According to DFT-HSE06, interstitial H near the interface of amorphous SiO2 on amorphous InGaZnO4 (5.3 Å into the amorphous InGaZnO4 from interface 1, bonded to 1 O at charge +1, bonded to 1 Ga at charge -1) (remark: one site in one model; one charge is only metastable; the glass itself may hold the carrier; this method missed its lab check) has a +1/-1 trap level above the valence band edge of amorphous InGaZnO4 of 3.50 eV, a trap depth below the conduction band of amorphous InGaZnO4, +1/-1 transition of -0.87 eV, a +1/-1 trap level above the valence band edge of amorphous SiO2 of 3.86 eV and a trap depth below the conduction band of amorphous SiO2, +1/-1 transition of 3.62 eV.
At the DFT-HSE06 level, near-interfacial V_O defect containing 2 added H atoms, a-Al2O3 on a-InGaZnO4 (2.5 Å deep in a-InGaZnO4, measured from interface 2) (remark: one site in one model; the glass itself may hold the carrier; the passivant doesn't stay bonded at the defect; includes a wider rearrangement of the stack; an unsure charge correction; this method missed its lab check) shows a +4/+2 trap level above the valence band edge of amorphous InGaZnO4 of 2.20 eV.